Crystal; Case; Method; Remark; Result
single Rh atom on suspended graphene with a one-ring pore (six C atoms removed) and O substituted at its 6 rim sites; relaxed adsorption geometry; r2SCAN+rVV10; this method missed its lab check; distance from the sheet's mid-plane 2.00 angstrom
one Co atom on free-standing monolayer h-BN with a six-atom hole (one ring) whose 6 rim atoms each carry one H; at the transition state for passing through; r2SCAN+rVV10; -; "distance from the sheet's mid-plane 0.36 angstrom; Bader charge on the Co atom 0.29 e; Hirshfeld moment on Co 1.28 μ_B; total spin moment of the cell 1 μ_B; minimum Co–H separation 1.62 angstrom; minimum Co–N separation 2.07 angstrom"